First-principles data

adsorbed iron cluster of 3 atoms on clean RuO2(110), lowest heaped or upright form | PBEsol (remark: the slab's magnetism may be an artefact) | minimum Fe-Fe interatomic distance in the cluster: 2.24 Å | minimum distance to surface O atoms: 1.85 Å | net Bader charge of the cluster: 1.53 e | total Hirshfeld spin moment of the cluster: 8.8 Bohr magnetons | cluster adhesion energy referenced to the unrelaxed gas-phase cluster in its supported shape (positive means bound): 6.78 eV
Fe_4 cluster on the hydroxylated (-111) surface of monoclinic HfO2 with 2.3 nm⁻² terminal OH and 2.3 nm⁻² bridging OH, lowest flat-lying form | r2SCAN+rVV10 | minimum Fe-Fe interatomic distance in the cluster: 2.25 Å | minimum distance to surface O atoms: 1.98 Å | net Bader charge of the cluster: 0.73 e | total Hirshfeld spin moment of the cluster: 12.4 Bohr magnetons | cluster adhesion energy referenced to the unrelaxed gas-phase cluster in its supported shape (positive means bound): 4.54 eV